We ran r2SCAN+rVV10 on monoclinic germanium arsenide (at 600 K) and found that its frequency at which the normalised accumulated lattice thermal conductivity for 100 nm crystallites reaches 50% is 62 cm^-1 and its frequency at which the normalised accumulated lattice thermal conductivity for 100 nm crystallites reaches 90% is 113 cm^-1.
We ran r2SCAN on CaAs<sub>2</sub>O<sub>6</sub> (P-31m, no. 162) (at 600 K) and found that its frequency at which the normalised accumulated lattice thermal conductivity for 100 nm crystallites reaches 50% is 123 cm^-1 and its frequency at which the normalised accumulated lattice thermal conductivity for 100 nm crystallites reaches 90% is 382 cm^-1.